Crystal & Symmetry & System & Functional & Result \\
\hline
NiAu$_4$ & I4/mmm, No. 139 & - & r2SCAN+rVV10 & energy of formation 0.04 eV/atom \\
silver gallium telluride (AgGaTe$_2$) & I-42d, No. 122 & under biaxial strain of +0.5% in the (001) plane & r²SCAN & mean electron mass 0.08 m_e \\
ZrAgAl & P-62m & - & HSE06 & bulk modulus 119 GPa \\
AlLiF$_6$ & Fm-3m, No. 225 & - & SevenNet-l3i5 (machine-learned potential) & shear modulus (Hill average) 12.00 GPa; Young's modulus (Hill average) 32.62 GPa; Poisson's ratio (Hill average) 0.359; longitudinal speed of sound in a polycrystal 5.030 km/s; transverse speed of sound in a polycrystal 2.359 km/s; elastic Debye temperature 326.2 K \\
BiScOS$_2$ & P4/nmm, No. 129 & - & vdW-DF-cx & volume 19.1 Å³/atom \\
scheelite-type zirconium germanate & - & under biaxial strain of -1.5% in the (001) plane, other dimensions fixed & r²SCAN & mean distance to the nearest neighbour 1.821 Å; shortest distance from Zr to its first shell of neighbours 2.119 Å; longest distance from Zr to its first shell of neighbours 2.258 Å \\
Ba$_2$AgB$_2$S$_6$ & C2/m, No. 12 & - & r²SCAN & density 3.857 g/cm³; mean distance to the nearest neighbour 2.119 Å; lattice constant a 11.92 Å; lattice constant b 6.314 Å; lattice constant c 7.411 Å; β of the conventional cell 112.9 ° \\
WCo$_5$ & Cmmm, No. 65 & - & PET-OMat-S (machine-learned potential) & energy of formation 0.03 eV/atom \\